Simulation summary

r²SCAN+rVV10 predicts that BaTiO<sub>3</sub> perovskite containing 1 barium vacancy and 1 oxygen vacancy per 8 formula units (lowest arrangement found, stress-free, space group Cm, pseudocubic axes a ≤ b ≤ c) (remark: not checked against measurements; includes local shifts around the defects) has a mean Ti polar displacement ⟨u<sub>a</sub>⟩ of 0.036 angstrom, an average Ti polar off-centering along b of 0.036 angstrom and a mean Ti polar displacement along the c axis of 0.135 angstrom. LAK on r²SCAN geometries gives a Ga atom (bonded to 4 O; 3.71 Å from the defect) at interstitial H (charge -1; as H on metal; nearest metals In at 1.9 Å, In at 2.0 Å, Ga at 2.8 Å, Ga at 3.0 Å and In at 3.3 Å) in amorphous In-Ga-Zn-O (In:Ga:Zn = 2:2:1) (remark: such values missed their lab check; a learned potential made the glass; usually not the lowest form at this charge) a C_Q(⁷¹Ga) of 20.2 MHz. ωB97M-V//PBE0-D3(BJ) predicts that the gas-phase reaction NbBr → Nb + Br (remark: not checked against measurements; spin-orbit coupling is treated only roughly) has a ΔH<sub>diss</sub>(298 K) of the bond of 365.7 kJ/mol, a Gibbs free energy of reaction at 298 K and 1 bar of 339 kJ/mol, a Gibbs free energy of reaction at 500 K and 1 bar of 320 kJ/mol and a Gibbs free energy of reaction at 700 K and 1 bar of 301 kJ/mol. harmonic transition-state theory on optB88-vdW//rev-vdW-DF2 gives the reaction Ta(CH3)* → Ta* + CH3* on N-terminated ε-TaN(10-11) (remark: the same calculation in rev-vdW-DF2 missed its lab check on barriers) a decadic logarithm of the forward rate coefficient in s⁻¹ at 200 °C of 1.2, a decadic logarithm of the forward rate coefficient in s⁻¹ at 300 °C of 3.0, a decadic logarithm of the forward rate coefficient in s⁻¹ at 400 °C of 4.3 and a log10 of the reverse reaction rate per site in s⁻¹ at unit coverages and 300 °C of 7.5. r²SCAN with spin–orbit coupling gives cubic Pt<sub>3</sub>Bi<sub>2</sub>S<sub>2</sub> (space group I2<sub>1</sub>3) (r2SCAN structure) a ρ₀λ figure of merit in the constant-mean-free-path approximation of 40.7 ×10⁻¹⁶ Ω m². r²SCAN+rVV10 predicts that an O atom (in C3H6O; bonded to C, and to Si of the surface) of reacted acetone (inserted into a surface Si-O bond) on a-SiO<sub>2</sub> (4.1 F/nm²) (coverage 0.69 per nm²) (remark: one small patch, and a learned potential made the glass; the surface is metastable, as it has a lower form; other products may be lower) has an O–C bond length of 1.43 angstrom, an adsorbate–substrate bond distance d(O–Si) of 1.61 angstrom and a height relative to the topmost heavy atom of the surface before adsorption of -2.0 angstrom. HSE06 ΔSCF on r²SCAN+rVV10 geometries gives a C atom (in C10H14InO4; bonded to 3 H and C; one of 4 alike) of the adsorbed product of the step O-H* + In(acac)3 → O-In(acac)2* + Hacac on amorphous InGaZnO4 with 6.9 OH per nm² (coverage 0.86 per nm²) (remark: not checked against measurements; one small patch, and a learned potential made the glass; the surface is metastable, as it has a lower form; the product may have lower forms) a core-level C 1s binding-energy shift (relative to C bonded to 3 H and C in gaseous In(acac)3) of -0.54 eV. transition-state theory on r²SCAN+rVV10 predicts that the reaction AsH3 → AsH2* + H* (with the H going to the surface's N, opening one of the surface's Si-N bonds) on amorphous Si<sub>3</sub>N<sub>4</sub>, surface groups: 4.3 NH<sub>2</sub>/nm² + 4.3 NH/nm² (1.16 nm² cell, gas at 10 Pa) (remark: this method missed its lab check on sticking probabilities; its edge-sharing tetrahedra may be unusually reactive; one patch of a glass that a learned potential made; the product can fall back, so it assumes a further step that takes 1 s; the slab has a lower form) has a log10(net TOF / s⁻¹) at 150 °C, without competing reactions of -11.8, a log10(net TOF / s⁻¹) at 250 °C, without competing reactions of -11.8, a log10(net TOF / s⁻¹) at 350 °C, without competing reactions of -11.7 and a log10(net TOF / s⁻¹) at 450 °C, without competing reactions of -11.7.